Computed values

formula & case & method & frequency of the lowest Γ-point optical mode (negative values denote imaginary frequencies) [cm^-1] \\
\hline
tetragonal PbO & ε_[100] = +0.8%, uniaxial & rVV10 & 81.11 \\